r2SCAN+rVV10 predicts that a shorted capacitor of tetragonal (P4mm) BaTiO3 (001) between Ag(001) electrodes (17 cation planes thick, ending in TiO2, fcc Ag strained to fit the film, abrupt single-domain model, at the interface that the polarization points away from) (remark: not checked against measurements) has an areal number density of film O to electrode Ag contacts of 12.7 per nm², a length of the shortest contact between oxygen in the film and silver in the electrode of 2.35 Å, an average O–Ag contact length (O in the film, Ag in the electrode) of 2.35 Å, an areal number density of film Ti to electrode Ag contacts of 25.4 per nm², a length of the shortest contact between titanium in the film and silver in the electrode of 3.19 Å and an average Ti–Ag contact length (Ti in the film, Ag in the electrode) of 3.19 Å.

r2SCAN+rVV10 predicts that a Pca2_1 Hf0.5Zr0.5O2(111) ferroelectric capacitor with Ag(111) electrodes under short-circuit boundary conditions (6 cation planes thick, ordered alloy, fcc Ag strained to fit the film, abrupt single-domain model, polarization counted from cubic fluorite, at the interface that the polarization points away from) (remark: not checked against measurements; the electrode is strained by up to 6.6%; an electrode reconstructed) has an areal number density of film O to electrode Ag contacts of 6.6 per nm², a length of the shortest contact between oxygen in the film and silver in the electrode of 2.19 Å, an average O–Ag contact length (O in the film, Ag in the electrode) of 2.34 Å, an areal number density of film Zr to electrode Ag contacts of 6.6 per nm², a length of the shortest contact between zirconium in the film and silver in the electrode of 3.34 Å and an average Zr–Ag contact length (Zr in the film, Ag in the electrode) of 3.46 Å.